With DD-PBE0 + transition-state theory with r²SCAN prefactors, we obtain for H interstitial in 1:1:4 (In:Ga:Zn) amorphous In-Ga-Zn oxide (156-atom supercell, sample 2) (remark: a learned potential made the glass; the activation energy is too high, to judge by measurements) a lg(D0 / cm² s⁻¹), charge state +1, Arrhenius fit over 100–400 °C of -1.6.
Calculations on a Zn atom (bonded to 4 O; 3.62 Å from the defect) at an O vacancy (charge +2; the missing O was bonded to 3 In; nearest metals In at 2.0 Å, In at 2.3 Å, Zn at 3.3 Å, In at 3.3 Å and In at 3.6 Å) in amorphous indium zinc oxide with an atomic In:Zn ratio of 2:1 with r²SCAN (remark: such values missed their lab check; a learned potential made the glass; the structure isn't a minimum in HSE06; includes a lasting rearrangement of the glass) yield a C_Q (e²qQ/h) of ⁶⁷Zn of -5.9 MHz and an EFG tensor asymmetry of 0.76.
Calculations on the (Ta_Zr + La_Zr) complex in monoclinic ZrO2 (charge -1, spin 1/2, about C1 symmetry, nucleus: Zr with 7 O at 2.05 to 2.27 Å, 3.41 Å from the atom with the most spin) with PBEsol on HSE06 geometries (remark: hardly checked against measurements for such a metal; the isotropic part lacks core polarization) yield an axial hyperfine parameter b of ⁹¹Zr (defined by A∥ = a + 2b) of 0.74 MHz.
With LDA, we obtain for a parallel bilayer of H-WTe2 on SnS2 in AbC BcB stacking (atomic planes listed from the bottom, A/B/C for anions, layers strained to share one in-plane unit cell) (remark: not checked against measurements; rough, as the gap is nearly or fully closed) a valence band maximum with respect to the top-surface vacuum level of -5.057 eV and an E_CBM w.r.t. the vacuum above the top surface of -5.010 eV.
Calculations on the reaction SiH3N(CH3)2* → N(CH3)2* + SiH3* on Co/Si-terminated CoSi(100) precovered with 1.3 iPr-amd per nm² (1.56 nm² cell, iPr-amd: N,N'-diisopropylacetamidinate) with harmonic transition-state theory on optB88-vdW//rev-vdW-DF2 (remark: the same calculation in rev-vdW-DF2 missed its lab check on clean surfaces' barriers; it may split as it lands; the program warned about an electronic state; only an estimate, as no saddle converged; may be too fast, as any rise to the separated fragments isn't counted) yield a log10 k_fwd (s⁻¹) at 200 °C of 1.0, a log10 k_fwd (s⁻¹) at 300 °C of 3.1 and a log10 k_fwd (s⁻¹) at 400 °C of 4.6.
With TASK, we obtain for a Si dangling bond (backed by three Si) with added S near the interface of SiO2 on Si0.75Ge0.25(001) strained to Si (0.8 Å into the Si0.75Ge0.25 from interface 2) (remark: one site in one model; a lower structure may be missing; the passivant also bonds to other atoms; the defect moves or rebonds away from this site; its depth differs with its charge; the same calculation in HSE06 missed its lab check) a thermodynamic charge-state transition energy (+1/-1) from the valence band top of Si0.75Ge0.25 of 0.48 eV.
With r²SCAN with semicore states, we obtain for an O atom (bonded to 2 In and 1 Ga at 1.89 to 2.19 Å) in amorphous In-Ga-Zn oxide (In:Ga:Zn = 10:1:1) (defect-free, quenched sample 5) (remark: such values missed their lab check; a learned potential made the glass) a ¹⁷O quadrupole coupling constant (C_Q) of 4.95 MHz.
Calculations on a Rh_Al center in Au-Al compound AuAl2 (Fm-3m) (chemical potentials bounded by the elemental phases or spontaneous vacancy formation, competing compounds not considered) with optB86b-vdW on r²SCAN geometries (remark: not checked against measurements) yield a defect formation energy of dissolved Rh, Au-rich chemical potentials, bulk Rh reference of 0.40 eV and a defect formation energy of dissolved Rh, Al-rich chemical potentials, bulk Rh reference of 1.06 eV.
With GGA-PBEsol, we obtain for Nb at the Σ5 (001) twist grain boundary in fcc Rh (one solute atom per 0.72 nm²) (remark: only its sign in r2SCAN was checked against measurements) a free-surface minus interface segregation energy per solute atom (Rice-Wang, negative = embrittling), with the most stable site on either fracture surface of -0.19 eV.
With ωB97M-V/SMD//B3LYP-D4, we obtain for the second saddle point along the reaction coordinate for Ge–Si cleavage by NH2O⁻ in water (SiGe modeled as a GeH3-SiH3 cluster) (3 further explicit waters, etchant at 1 mol/L, direct path with no adduct; at this point: H transfer) an IAO partial charge of the central Ge of 0.81 e and an IAO charge on the leaving Si of 0.06 e.
Calculations on the (Sn_In + N_O) complex in indium gallium zinc oxide (InGaZnO4) (P2/m) (cation-ordered, In site with 6 O neighbours (mean 2.19 Å) and O site with 3 In + 1 Zn neighbours (mean 2.12 Å), moment 2 μB in charge state +2 and 1 μB in charge state +1, metastable configuration at charge +1) with r²SCAN (remark: one charge is never the lowest (negative U); the pair isn't bound at some charges; one charge would lose its carrier to a band; such energies were too low in their lab check) yield a vertical optical emission energy, conduction band to defect, charge +2 before capture of 1.50 eV and an E_opt (vertical), hole photoionization to the valence band from charge +2 of 0.29 eV.
Calculations on N-site Nb substitutional in a freestanding hexagonal BN sheet with dielectric-dependent range-separated hybrid r²SCAN (remark: the same atoms are lower as another defect; the conduction band edge is a weakly bound state; such values missed their lab check) yield a trap depth Ec − Et (0/+) of 4.75 eV and a trap depth Ec − Et (−/0) of 2.11 eV.
Calculations on an O atom (bonded to 1 In and 3 Zn; 2.81 Å from the defect) at interstitial H (charge -1; as H on metal; nearest metals Zn at 1.6 Å, Zn at 1.8 Å, Zn at 2.2 Å, Zn at 3.3 Å and Zn at 3.3 Å) in amorphous indium zinc oxide with an atomic In:Zn ratio of 1:5 with LAK on r²SCAN geometries (remark: such values missed their lab check; a learned potential made the glass; usually not the lowest form at this charge; includes a lasting rearrangement of the glass) yield a ¹⁷O quadrupole coupling constant (C_Q) of -1.66 MHz.
Calculations on the WCl6 + H2O2 → W(OOH)Cl5 + HCl TS (protolysis, gas phase) (reaction path with 2S+1 = 1) with ωB97X-V yield an imaginary-mode wavenumber (magnitude) of 690 cm-1 and a net charge of the first reactant fragment from Hirshfeld population analysis of -0.01 e.
With a mean-field microkinetic model on r²SCAN+rVV10//rev-vdW-DF2 (worse than guessing on published processes), we obtain for thermal ALD of Ir on Ir(111) from Ir(CH2CHCH2)(CO)3, then CH3CH(CH3)OH (doses: 10 Pa for 2 s then 100 Pa for 10 s, with 5 s purges) (remark: this model missed its lab check; the model has no sink for the precursor's carbon, so any that stays limits growth; no growth of Ir, with solid C favoured; that may be false, as this functional puts deposition too far uphill) a net number of Ir atoms deposited per unit area per cycle at 100 °C of 0.00 atoms/nm².
Calculations on one impact of a neutral 50 eV Ar atom on adsorbate-free Si0.5Ge0.5(100) with p(2×2) dimer buckling (along the surface normal, aimed 0.1 Å off the midpoint of the widest opening between the top atoms, line of flight 0.51 Å from Ge 2.9 Å down and 1.52 Å from Ge 4.3 Å down from the top, substrate at 0 K) with r²SCAN+rVV10 on r²SCAN geometries (remark: not checked against measurements; the slab is thin for this impact; not converged with the k-mesh; one trajectory, not a mean) yield a net impact-induced energy change after slab relaxation, counting departed species at rest and taking the unimpacted slab plus free projectile as zero of 7.83 eV.